DFT results

Ba<sub>2</sub>LaTaO<sub>6</sub> (space group P2<sub>1</sub>/c), -1.2% equibiaxial strain in (010)
functional: HSE06
theoretical energy gap: 5.11 eV

GaBP2 (space group P3m1), -0.8% biaxial strain in the (11-20) plane
functional: M08-HX
theoretical direct band gap: 3.556 eV

ScMn3Ag12 (space group P4/mmm)
functional: MACE-MPA-0 (machine-learned potential)
remark: not the ground state; without LO-TO splitting
highest-frequency Γ mode without LO–TO splitting: 170 cm-1

KNbO<sub>3</sub> (space group Pm-3m)
functional: HSE06
threshold energy for strong absorption (10 per micrometer): 3.726 eV
reflectance (589 nm): 15.09 %
real part of the complex refractive index at 589 nm: 2.270
Im(ñ) at 589 nm: 0.000
real part of the complex refractive index at 193 nm: 2.121
measured: KNbO3 (Amm2): refractive index 2.33 (at 633 nm)